Simulation summary

* a-HfO₂ with a surface OH coverage of 6.7 per nm², GaCl3 adsorbed, 1.19 nm² cell: transition-state theory on rev-vdW-DF2//r2SCAN+rVV10 (remark: not checked against measurements; includes a surface proton's move; one patch of a glass that a learned potential made) Arrhenius activation energy of molecular desorption at 250 °C 1.96 eV, decadic logarithm of the molecular desorption rate constant in s⁻¹ at 150 °C -6.0, decadic logarithm of the molecular desorption rate constant in s⁻¹ at 250 °C -1.5, decadic logarithm of the molecular desorption rate constant in s⁻¹ at 350 °C 1.5, decadic logarithm of the molecular desorption rate constant in s⁻¹ at 450 °C 3.6